Computed values

LDA gives CrPtTe₄ (space group P2/m, monoclinic) (at p = 2 GPa) a density of electronic states g(E) within roughly 0.2 eV on either side of the Fermi level of 0.390 states/eV per atom, a DOS spin polarization near E_F of 17.89 % and a maximum site-projected spin moment of 2.703 μ_B.

PBEsol predicts that AlGaNSb (space group P3m1, trigonal) (remark: doubtful) has a density of electronic states g(E) within roughly 0.2 eV on either side of the Fermi level of 0.280 states/eV per atom.

r2SCAN gives IrPtSi (space group F4̄3m, cubic) (at the lattice parameters of PtNiSi) a density of electronic states g(E) within roughly 0.2 eV on either side of the Fermi level of 0.623 states/eV per atom and a mean magnitude of the group velocity on the Fermi surface of 4.025 10⁵ m/s.

PBE+D3(BJ) gives Ag₃Sb (space group P6₃/mmc, hexagonal) (remark: doubtful) a density of electronic states g(E) within roughly 0.2 eV on either side of the Fermi level of 0.178 states/eV per atom.

PBE predicts that CGe₇ (space group P4̄3m, cubic) (+3% biaxial strain parallel to (001), zero out-of-plane strain) has a density of electronic states g(E) within roughly 0.2 eV on either side of the Fermi level of 0.118 states/eV per atom.

PBE+D3(BJ) predicts that SSeZr (space group P6̄m2, hexagonal) (remark: doubtful) has a density of electronic states g(E) within roughly 0.2 eV on either side of the Fermi level of 0.223 states/eV per atom.

PBEsol predicts that Ag₄GaMn₂Pb (space group R3̄m, rhombohedral) has a density of electronic states g(E) within roughly 0.2 eV on either side of the Fermi level of 0.360 states/eV per atom, a DOS spin polarization near E_F of -21.40 % and a maximum site-projected spin moment of 3.863 μ_B.

PBE predicts that Ga₃Ge₂ (space group P4/mbm, tetragonal) (at the lattice parameters of Al₃Ge₂) (remark: doubtful) has a density of electronic states g(E) within roughly 0.2 eV on either side of the Fermi level of 0.405 states/eV per atom.